First-principles data

We ran OFR2 on monoclinic C8HfTa3V4 [Pm, #6] and found that its DOS near EF (about ±0.4 eV) is 0.432 states/eV per atom.

We ran AM05 on an Au substitutional on Pd in tetragonal Ag2Ca3Pd [P4/mmm, #123] (substituted fraction x = 1/4) and found that its DOS near EF (about ±0.4 eV) is 0.573 states/eV per atom.

We ran PBEsol on B substituting for C (next to 4 Hf and 2 Zr) in Hf2Zr3C5 [C2/m] (1 in 15) and found that its DOS near EF (about ±0.4 eV) is 0.177 states/eV per atom.

When a neutral Al vacancy (3-fold site) in trigonal Al3Co [P-3m1, #164] (36 atoms/cell) is calculated with r2SCAN, the DOS near EF (about ±0.4 eV) is 0.471 states/eV per atom, the spin polarization near EF is -26.72 %, the total magnetic moment per cell is 8.956 μB and the maximum atom-resolved spin moment is 1.373 μB.

We ran PBEsol on Co substituting for Ni in YbNiSb [F-43m] (1 in 8) (remark: doubtful) and found that its DOS near EF (about ±0.4 eV) is 4.156 states/eV per atom, its spin polarization near EF is -33.42 %, its total magnetic moment per cell is 4.314 μB and its maximum atom-resolved spin moment is 1.085 μB.

We ran BEEF-vdW on monoclinic Ir3Y [C2/m, #12] and found that its DOS near EF (about ±0.4 eV) is 0.897 states/eV per atom.

When Bi substituting for V in MoVSe3Te [P3m1] (1 in 4) is calculated with rMS-RPBEl, the DOS near EF (about ±0.4 eV) is 0.328 states/eV per atom, the spin polarization near EF is 20.29 %, the total magnetic moment per cell is 2.768 μB and the maximum atom-resolved spin moment is 1.307 μB.

We ran HSE06 on monoclinic Mo3Ta4W4 [C2/m, #12] and found that its DOS near EF (about ±0.4 eV) is 0.446 states/eV per atom.

When orthorhombic NbTa2W3 [Cmmm, #65] is calculated with LDA, the DOS near EF (about ±0.4 eV) is 0.711 states/eV per atom.

We ran PBEsol on an ultrathin sheet of SbSe4Ti and found that its DOS near EF (about ±0.4 eV) is 0.353 states/eV per atom.

When a Pb substitutional on Ga (12-fold site) in tetragonal Ga5MnZr [P4/mmm, #123] (substituted fraction x = 1/20) is calculated with HSE06, the DOS near EF (about ±0.4 eV) is 0.347 states/eV per atom, the spin polarization near EF is -7.53 % and the maximum atom-resolved spin moment is 3.189 μB.

We ran HSE12s on a Sn substitutional on As (site 4 of 4) in monoclinic AlAs4In6P3 [Cm, #8] (substituted fraction x = 1/12) and found that its DOS near EF (about ±0.4 eV) is 0.350 states/eV per atom.

We ran WC on a Ta substitutional on Zr (14-fold site) in hexagonal Mo4O3Zr9 [P63/mmc, #194] (substituted fraction x = 1/18) and found that its DOS near EF (about ±0.4 eV) is 0.703 states/eV per atom.

When tetragonal Ni5Ru4V4 [I4/m, #87] is calculated with LDA, the DOS near EF (about ±0.4 eV) is 0.964 states/eV per atom.

When a neutral Ga vacancy in trigonal GaNi4SbZr2 [P-3m1, #164] (32 atoms/cell) is calculated with HSE06, the DOS near EF (about ±0.4 eV) is 0.431 states/eV per atom.

We ran rev-vdW-DF2 on B2 CoGa [Pm-3m, #221] and found that its DOS near EF (about ±0.4 eV) is 0.624 states/eV per atom.

When orthorhombic InPd2 [Pnma, #62] is calculated with optPBE-vdW, the DOS near EF (about ±0.4 eV) is 0.385 states/eV per atom.

We ran rev-vdW-DF2 on a Pb substitutional on Si (4-fold site) in tetragonal MgPd4Si3Sr2 [P-4m2, #115] (substituted fraction x = 1/12) and found that its DOS near EF (about ±0.4 eV) is 0.514 states/eV per atom.

When a Cu substitutional on Ni (next to 4 Mn and 8 Ni) in tetragonal GaMnNi6 [P4/mmm, #123] (substituted fraction x = 1/24) is calculated with PBEsol, the DOS near EF (about ±0.4 eV) is 1.040 states/eV per atom, the spin polarization near EF is 4.61 %, the total magnetic moment per cell is 19.48 μB and the maximum atom-resolved spin moment is 3.057 μB.

When monoclinic Al3Cu2La3 [P21/m, #11] is calculated with r2SCAN-L, the DOS near EF (about ±0.4 eV) is 0.748 states/eV per atom.

When a Ga substitutional on Sb (site 3 of 3) in orthorhombic AgIr3La2Sb4 [C222, #21] (substituted fraction x = 1/12) is calculated with r2SCAN+SOC, the DOS near EF (about ±0.4 eV) is 0.472 states/eV per atom.

When neutral Zn on the Pd site (13-fold site) in tetragonal AgPd5Zn4 [P4/mmm, #123] (40 atoms/cell) is calculated with r2SCAN, the DOS near EF (about ±0.4 eV) is 0.258 states/eV per atom.

We ran r2SCAN+SOC on a neutral Zr vacancy in hexagonal AuCZr2 [P63/mmc, #194] (32 atoms/cell) and found that its DOS near EF (about ±0.4 eV) is 0.645 states/eV per atom.

When Au2GaSn2 [Cmc21] is calculated with PBEsol, the DOS near EF (about ±0.4 eV) is 0.286 states/eV per atom.

We ran PBEsol on a Ge substitutional on As (9-fold site) in trigonal AsHfMo [P31m, #157] (substituted fraction x = 1/9) and found that its DOS near EF (about ±0.4 eV) is 0.536 states/eV per atom.

We ran r2SCAN on tetragonal In2La4O [I4/mmm, #139] and found that its DOS near EF (about ±0.4 eV) is 0.787 states/eV per atom, its G_Hill is 26.06 GPa, its Hill Young's modulus EH is 67.68 GPa, its second-order elastic constant C11 is 108.8 GPa, its second-order elastic constant C12 is 38.30 GPa and its second-order elastic constant C13 is 36.18 GPa.

When a Fe substitutional on Mn in cubic Ba2CaMnO6 [Fm-3m, #225] (substituted fraction x = 1/4) is calculated with optB88-vdW, the DOS near EF (about ±0.4 eV) is 0.622 states/eV per atom, the spin polarization near EF is 38.16 %, the total magnetic moment per cell is 5.58 μB and the maximum atom-resolved spin moment is 2.271 μB.

When a Tl substitutional on Sn (next to 1 Ge, 1 Si and 2 Sn) in triclinic Ge2Si4Sn [P1, #1] (substituted fraction x = 1/4) is calculated with r2SCAN, the DOS near EF (about ±0.4 eV) is 0.053 states/eV per atom.

When a Li substitutional on Si in tetragonal HfNi2Si2 [I4/mmm, #139] (10% Li-doped) is calculated with HISS, the DOS near EF (about ±0.4 eV) is 0.350 states/eV per atom.

When an In substitutional on Pd in tetragonal Al6CaPd [P4/mmm, #123] (substituted fraction x = 1/4) is calculated with r2SCAN+SOC, the DOS near EF (about ±0.4 eV) is 0.236 states/eV per atom.

We ran HSE06 on Nb substituting for Zr (8-fold site) in Mn5Si3-type Zr5Si3 [P63/mcm] (1 in 20) and found that its DOS near EF (about ±0.4 eV) is 0.378 states/eV per atom.

When a neutral Al vacancy (site 3 of 3) in La2Au3GaAl4 [P-4m2] (30-atom cell) is calculated with r2SCAN, the DOS near EF (about ±0.4 eV) is 0.481 states/eV per atom.